Simulation summary

Pd5ZnBi in P4/mmm, Sb substituting for Bi, 1 in 4
functional: PBEsol
density of states N(E) averaged over approximately EF ± 0.4 eV: 0.539 states/eV per atom

NbPd12Sn3 in P4/mmm, neutral Sn-on-Pd antisite (site 2 of 5), 32-atom cell
functional: r2SCAN
density of states N(E) averaged over approximately EF ± 0.4 eV: 0.454 states/eV per atom

tetragonal Ti5Mn4Co in No. 123, neutral vacant Ti site (Va(Ti)) (site 2 of 3), 40-atom host supercell
functional: PBEsol
density of states N(E) averaged over approximately EF ± 0.4 eV: 0.988 states/eV per atom
DOS spin polarization near EF: -32.64 %
total magnetic moment per cell: 12.14 Bohr magnetons
largest atomic spin magnetic moment: 1.616 Bohr magnetons

L12 Fe3Ga, Pd dopant on a Fe site (Pd(Fe)), substitution level 1/24
functional: r2SCAN
density of states N(E) averaged over approximately EF ± 0.4 eV: 0.436 states/eV per atom
DOS spin polarization near EF: -46.40 %
total magnetic moment per cell: 55.95 Bohr magnetons
largest atomic spin magnetic moment: 2.604 Bohr magnetons

HfZr7N8 in P-6m2, O substituting for N (site 1 of 4), 4.17% O
functional: HSE12s
density of states N(E) averaged over approximately EF ± 0.4 eV: 0.221 states/eV per atom

monoclinic TiHf2TaSe8 in No. 10
functional: r2SCAN+D3(BJ)-ATM
density of states N(E) averaged over approximately EF ± 0.4 eV: 0.339 states/eV per atom

trigonal HfZrSe2Te2 in No. 164, Sb dopant on a Se site (Sb(Se)) (next to 3 Hf), substitution level 1/16
functional: r2SCAN+D3(BJ)
density of states N(E) averaged over approximately EF ± 0.4 eV: 0.188 states/eV per atom

hexagonal YRu3AlSn in No. 187
functional: HSE06
density of states N(E) averaged over approximately EF ± 0.4 eV: 0.649 states/eV per atom

RuRh4Pt7 in P-3m1, Pd substituting for Rh (site 1 of 2), 6.25% Pd
functional: HISS
remark: doubtful: the cells may differ in a second way, such as a distortion that only some of them made, so their differences needn't come from the stated change
density of states N(E) averaged over approximately EF ± 0.4 eV: 0.935 states/eV per atom

tetragonal Co2AuSe4 in No. 141
functional: optB86b-vdW
density of states N(E) averaged over approximately EF ± 0.4 eV: 0.454 states/eV per atom

tetragonal LaScPt2 in No. 123
functional: r2SCAN
density of states N(E) averaged over approximately EF ± 0.4 eV: 0.727 states/eV per atom

hexagonal Ag3Cu in No. 187, Zn dopant on a Cu site (Zn(Cu)), substitution level 1/9
functional: r2SCAN
density of states N(E) averaged over approximately EF ± 0.4 eV: 0.295 states/eV per atom